Simulation summary

Formula  Symmetry  System  experiment  Functional  Remark  Result
AgHg₂InTe₄  I4̄2m, tetragonal  -  -  LC-ωPBE  -  calculated band gap 4.85 eV
Br₂I₂LaO₄Y₃  I4mm, tetragonal  -  -  SevenNet-l3i5+D3(BJ) (machine-learned potential)  -  formation energy -3.01 eV per atom
AgCaH₆Rh  F4̄3m, cubic  uniaxially strained by +1.5% along [001]  -  r²SCAN  -  lowest optical phonon at the zone centre (negative if imaginary) 15.23 cm⁻¹; mean electronic relative permittivity 5.070; long-wavelength refractive index (mean over directions) 2.252; birefringence (extraordinary less ordinary index) 0.008
Al₂As₂In₃P₃  Imm2, orthorhombic  -  -  MACE-MPA-0 (machine-learned potential)  -  volume 25.2 Å³ per atom
BGaInP₃  Imm2, orthorhombic  -  -  PET-MAD-S 1.6 (machine-learned potential)  -  elastic Debye temperature 447.7 K
Nb₂ReS₈Zr  P3m1, trigonal  +1.6% equibiaxial strain in (0001)  -  HSE06+D3(BJ)  -  volume 19.1 Å³ per atom
Hf₂Si₄TiW  Pmm2, orthorhombic  -  -  BEEF-vdW  -  density of states within about 0.2 eV of the Fermi level 0.588 states/eV per atom
BrF₅  Cmc2₁, orthorhombic  P = 1.5 GPa  -  rVV10  -  lowest optical phonon at the zone centre (negative if imaginary) -50.85 cm⁻¹
B4 MgSe  -  +1.5% (112̄0) biaxial strain, out-of-plane dimension fixed  unstrained MgSe (rock salt, Fm-3m): refractive index 2.44 (at 589 nm); unstrained MgSe (rock-salt, Fm-3m): electronic permittivity 5.95  r²SCAN  -  lowest optical phonon at the zone centre (negative if imaginary) 61.80 cm⁻¹; mean electronic relative permittivity 4.230; long-wavelength refractive index (mean over directions) 2.057
thortveitite-type Sc2Ge2O7  C2/m  -0.75% biaxial strain in the (100) plane  -  HSE  -  lattice constant a 6.585 Å; lattice constant b 8.654 Å; lattice constant c 4.886 Å; density 4.241 g/cm³; mean distance to the nearest neighbour 1.800 Å; shortest distance from Ge to its first shell of neighbours 1.720 Å
MgO₃Zn₂  P3m1, trigonal  P = 15 GPa  -  r²SCAN  -  lattice constant a 3.137 Å; lattice constant c 7.640 Å; density 5.178 g/cm³; mean distance to the nearest neighbour 1.913 Å; shortest distance from O to its first shell of neighbours 1.904 Å; longest distance from O to its first shell of neighbours 1.925 Å
BaAgAl2  R-3m  -  -  AM05  -  density of states within about 0.2 eV of the Fermi level 0.805 states/eV per atom; mean Fermi velocity 4.059 10⁵ m/s
OS₂Sr₃  P3̄m1, trigonal  -  -  GGA-PBEsol  -  lowest optical phonon at the zone centre (negative if imaginary) 81.79 cm⁻¹; mean electronic relative permittivity 4.753; long-wavelength refractive index (mean over directions) 2.180; birefringence (extraordinary less ordinary index) -0.001
Ba₂LaO₆Ru  P1̄, triclinic  -  -  PBEsol+DMFT  not the ground state  calculated band gap 1.30 eV
FNa₂SbSr  P4/mmm, tetragonal  -  -  PET-MAD-S 1.6 (machine-learned potential)  -  formation energy -1.81 eV per atom
AlCuZn₂  P6₃/mmc, hexagonal  -  -  HSE  -  density of states within about 0.2 eV of the Fermi level 0.300 states/eV per atom